Computed values

Formula & Symmetry & Case & Method & Result \\
\hline
IrSe$_2$ (iridium diselenide) & P$\bar{3}$m1, No. 164 & - & r2SCAN meta-GGA & bulk modulus B 62 GPa \\
CoRu2Pt2Al4 & I4/mmm & (001) surface & r2SCAN meta-GGA & surface formation energy 1.62 J m⁻² \\
KAlPaN3 & Cmcm & - & HSE06 hybrid DFT & computed smallest direct band-gap energy E$_g$,dir 3.68 eV \\
Ca3V12O29(BO3) & P1 & - & HSE06 hybrid DFT & mean atomic volume 13.5 Å³/atom \\
Ag1 Al1 In1 Li1 O4 & #11 & - & DD-RSH-CAM with spin-orbit coupling & computed DD-RSH-CAM E$_g$(min. direct) − E$_g$(fundamental) 0.02 eV \\
La2IrO6 & P212121 & - & r2SCAN meta-GGA & E$_f$ -2.49 eV per atom \\
CuKS$_4$Sc$_2$ & Cmcm, No. 63 & - & HSE06 hybrid DFT & computed band-gap energy 1.72 eV \\
GeO$_6$Si$_2$ & C2/c, No. 15 & - & r²SCAN+rVV10 & magnetization M 0.00 μ_B/atom \\